Task: estimate the r2SCAN meta-GGA result for IrSn2 (space group Im-3m).
Answer: crystallographic density Dx 11.63 g/cc, cohesive energy 4.65 eV/atom and total density of states (TDOS) at EF 0.536 per eV per atom